Computed values

Compound  Space group  Method  Plasma frequency of the Drude term [eV]
BiS₂Ta  P6₃/mmc  r²SCAN+rVV10, from the optical spectrum  5.29